DFT results

crystal; space group; functional; CIE L*; CIELAB a*; CIELAB b* (+ yellow, − blue); chroma in the CIE L*a*b* colour space
La6RuIr2Pt; R3; DFT-r2SCAN; 75; 0.00; -1; 2
WCr2Ni9; P4/mmm; DFT-r2SCAN; 84; 0.00; -1; 1
Pd5CdSe; P4/mmm; DFT-r2SCAN; 81; 1; 2; 3
SrCuAuSn2; I-4m2; DFT-r2SCAN; 74; -3; -7; 7